DFT results

| Compound | Symmetry | System | Theory | Remark | Result |
|---|---|---|---|---|---|
| trigonal TiSiC2 | P3m1 | +2% equibiaxial strain in (0001) | r²SCAN | without LO-TO splitting | highest phonon wavenumber at q = 0 (without LO–TO splitting) 828 cm-1 |
| trigonal Al3As2Sb | P3m1 | +1.5% equibiaxial strain in (10-10) | GGA-PBEsol | - | atomic volume 25.4 Å³ per atom |
| monoclinic NiNbGe2Si2 | C2 | - | GGA-PBEsol | - | mean Nb-site bond distance (CN = 10) 2.703 Å |
| monoclinic Zr2BiKO6 | C2/m | - | WC | - | hole effective mass (harmonic mean over directions) 0.707 mₑ |
| tetragonal rubidium tetrachloroplatinate | P4/mmm | - | GGA-PBEsol | doubtful | a-axis lattice constant 7.153 Å |
| EuCO3 | R3m | - | MACE-MPA-0 (machine-learned potential) | - | lowest optical-branch frequency at the BZ center (negative for an imaginary mode) 92.49 cm-1 |
| rhombohedral IrTiO3 | R3c | - | GGA-PBEsol | - | electronic DOS in a window of about ±0.2 eV centered on the Fermi energy 0.644 states/eV per atom; near-E_F spin polarization 60.71 %; largest local magnetic moment (spin contribution) 0.605 μ_B |
| monoclinic InSbS3 | C2/m | - | PBE+D3(BJ) | - | E_form -0.48 eV atom⁻¹ |
| trigonal TiHf2S6 | P-3m1 | +1.6% equibiaxial strain in (0001) | HSE | - | theoretical bandgap 1.03 eV |
| rhombohedral AlInSbAs | R3m | - | GGA-PBEsol | - | atomic volume 28.7 Å³ per atom |
| rhombohedral Ni12PtFe2Mn | R-3m | - | PET-OMat-S (machine-learned potential) | - | bulk modulus B_0 183 GPa |
| tetragonal CoSrNO2 | P4/mmm | +2.4% axial strain in the [110] direction | GGA-PBEsol | - | a-axis lattice constant 4.031 Å; unit-cell edge length c 3.425 Å; density 5.749 g/cm³; average nearest-neighbour interatomic distance 2.020 Å; shortest Co nearest-neighbour distance 1.712 Å; longest center-to-vertex distance in the Co coordination polyhedron 1.712 Å |
| cubic Si5Ge3 | P-43m | - | B3LYP | - | theoretical direct gap E_g,dir 1.746 eV |
| tetragonal InAl2YN4 | I-4m2 | - | MACE-MPA-0 (machine-learned potential) | - | E_form -0.80 eV atom⁻¹ |
| cubic Ga4PN3 | P-43m | - | GFN1-xTB (tight binding) | - | atomic volume 15.2 Å³ per atom |
| RbC8 | Fddd | +2.4% uniaxial strain along [010] | r²SCAN | - | atomic volume 13.6 Å³ per atom |
| Cu2MgSiO4 | P-3m1 | - | optB88-vdW | doubtful: it includes the strain energy of another functional's geometry | E_form -1.57 eV atom⁻¹ |
| rhombohedral Zn17La2 | R-3m | +2.25% uniaxial deformation along [1-100], cell otherwise fixed | GGA-PBE | - | average nearest-neighbour interatomic distance 2.678 Å; shortest La nearest-neighbour distance 3.181 Å; longest center-to-vertex distance in the La coordination polyhedron 3.530 Å |
| hexagonal mercury sulfide | P63mc | +2% axial strain in the [11-20] direction | GGA-PBEsol | - | strain energy per atom 1.421 meV atom⁻¹; tension-positive uniaxial stress 0.939 GPa |
| monoclinic zirconium silicate | P21/c | - | mBJ | - | theoretical direct gap E_g,dir 3.885 eV |
| orthorhombic InAu | Cmmm | at a pressure of 6 GPa | GGA-PBE | doubtful | mean magnitude of the group velocity on the Fermi surface 13.33 10⁵ m/s |
| Ge2VSbTe5 | P3m1 | -0.5% uniaxial strain along [11-20] | rev-vdW-DF2 | - | magnetic moment 0.23 μB per atom |
| iron(II) sulfide | - | isolated sheet, uniaxial ΔL/L_0 = -1.5% along the in-plane direction orthogonal to a shortest lattice vector | optB88-vdW | - | work function φ 4.89 eV |
| cubic Sn3Sb4 | I-43d | at a pressure of 20 GPa | GGA-PBEsol | - | a-axis lattice constant 8.516 Å; density 9.067 g/cm³; average nearest-neighbour interatomic distance 2.870 Å; mean Sb-site bond distance (CN = 3) 2.870 Å |